At the r²SCAN level, a (11-20) slab of As1 C1 Sb2 Zr4 (P-3m1, #164) (9.0-Å-thick slab) shows a theoretical energy gap of 0.00 eV.
At the PBEsol level, the (110) surface of Mg2La8In (C2/m) (10.4 Å film) shows a theoretical energy gap of 0.00 eV.
At the PBEsol level, Au5 Cu4 Mg1 (P4/mmm, #123) shows a theoretical energy gap of 0.00 eV.
At the HSE06 level, the (110) surface of ZrPbO4 (I41md) (12.3 Å film) shows a theoretical energy gap of 2.58 eV.